GaInCu2S4 [I-42m] (P = 1.5 GPa) was studied in HSEsol, where its theoretical band gap equals 1.45 eV.